Calculated properties

At the LDA level, Li2CaI4 (C2/m) (remark: doubtful: it includes the strain energy of another functional's geometry) shows a heat of formation of -1.67 eV atom⁻¹.

At the GGA-PBEsol level, CsLiMgTe2 (C2/m) shows a heat of formation of -1.04 eV atom⁻¹.

According to r²SCAN+D3(BJ), Be4CdSSe4 (Imm2, No. 44) (remark: doubtful: it includes the strain energy of another functional's geometry) has a heat of formation of -0.90 eV atom⁻¹.

According to RPA@r²SCAN, BaSrZnWO6 (F-43m, No. 216) has a heat of formation of -2.69 eV atom⁻¹.

According to r²SCAN+rVV10, Mo3Cu (Cmmm, No. 65) has a heat of formation of 0.16 eV atom⁻¹.

At the HSE level, Nb5Ga (P2/m) shows a heat of formation of -0.17 eV atom⁻¹.

At the RPA@r²SCAN level, GeSiO4 (Cmmm, No. 65) shows a heat of formation of -2.39 eV atom⁻¹.

At the GGA-PBEsol level, CsKBi2O5 (P1) shows a heat of formation of -1.25 eV atom⁻¹.

According to WC, InGa5P3Bi3 (P3m1) (remark: doubtful: it includes the strain energy of another functional's geometry) has a heat of formation of -0.01 eV atom⁻¹.

According to SG4, Na2SnCl5F (Cm) (remark: doubtful: it includes the strain energy of another functional's geometry) has a heat of formation of -1.49 eV atom⁻¹.

At the GGA-PBEsol level, LiHf4InC2 (P-6m2, No. 187) shows a heat of formation of -0.57 eV atom⁻¹.

According to SevenNet-0 (machine-learned potential), Sc2CuSn (P4/mmm, No. 123) (remark: doubtful: it relaxed to a cell whose proportions differ from the given one's by over 8%) has a heat of formation of -0.47 eV atom⁻¹.